Computed values

At the ωB97M-V//r²SCAN+rVV10 level, the etch step F2(g) → 2 F (near the surface, with no covalent bond to it), with none of the surface's bonds parted, where F isn't free, but shares its unpaired electron with O, 2.0 Å away (the first reaction of F2 near the Si-O back bond of (*O)SiF3; once the site has reacted with 2 HF) on alpha-cristobalite SiO2 (101) surface bearing 4.9 F per square nanometre (1.63 nm² cell) (remark: r2SCAN+rVV10 missed its lab check on barriers; a spin crossing wasn't calculated; another bond may react more easily; its electronic state is in doubt) shows a forward activation barrier starting from the adsorbed reactant of 1.45 eV, an E_TS relative to the separated reactants of 1.35 eV, an activation barrier in the reverse direction of 0.08 eV and a maximum energy climb along the reaction path, from any state to a later one of 1.45 eV.
At the HSE06-D3(BJ)//r²SCAN+rVV10 level, the etch step (*Si)SiI3 + H2O(g) → *SiH + SiI3(OH)(g) (H2O breaking the last Si-Si back bond) on H-terminated Si(111) (one H per surface Si atom) (1.15 nm² cell) (remark: r2SCAN+rVV10 missed its lab check on barriers; a lower path may exist) shows an E(TS) − E(adsorbed reactants) of 1.99 eV, an E_TS (relative to separated reactants) of 1.78 eV, an activation energy of the reverse reaction starting from the adsorbed products of 2.34 eV and a largest forward energy span between any two states of the reaction profile, including desorption of 1.99 eV.